Simulation summary

* TiNa₂N₂ (Ibam): GW (G0W0 from r²SCAN) calculated Eg 3.41 eV
* Ni₄ZnO₈ (R3̄m): HSE06 hybrid DFT calculated lowest direct bandgap 1.57 eV, density ρ 5.19 g/cm3, decomposition energy ΔEd (compound minus competing phases) 190 meV/atom
* boron subarsenide (R3̄m): r2SCAN meta-GGA formation energy -0.21 eV atom⁻¹
* Au₂Os₂Hf₃ (P4/mmm): r2SCAN meta-GGA density ρ 17.72 g/cm3, decomposition energy ΔEd (compound minus competing phases) 59 meV/atom, E_coh 6.68 eV atom⁻¹, density of states at the Fermi level 0.29 per eV per atom
* SnAs₂O₅ (Pbcn): HSE06 hybrid DFT calculated Eg 2.10 eV
* W₄Mn₂K₃Cs₉O₂₄ (P1̄): r²SCAN+U (remark: the magnetic order is undecided) maximum on-site magnetic moment 0.81 Bohr magnetons, spontaneous magnetization 0.03 T, lowest energy among non-FM spin configurations, referenced to FM 0.0 meV per magnetic atom
* RbAgCuVS4 (Ama2): r2SCAN meta-GGA density ρ 3.64 g/cm3, decomposition energy ΔEd (compound minus competing phases) -1 meV/atom, E_coh 3.90 eV atom⁻¹
* KW19N30 (Amm2), (100) surface: r2SCAN meta-GGA surface formation energy 0.23 J m⁻²
* Gd16MnSi7O40 (P1): r2SCAN meta-GGA shear modulus μ 57 GPa, E-modulus 150 GPa
* Sr₄LiSbS₃ (P6₃/mmc): r²SCAN+rVV10 density ρ 3.87 g/cm3, decomposition energy ΔEd (compound minus competing phases) 52 meV/atom, E_coh 4.37 eV atom⁻¹
* Sn₂₆Cu₅Pd₂₁Zr₂₆ (R3): r2SCAN meta-GGA formation energy -0.76 eV atom⁻¹
* Nd₂Ge₃O₉ (P1̄), carriers: electrons: HSE06 with spin-orbit coupling where it matters, over all directions (remark: without spin-orbit coupling) electron band mass 0.43 m0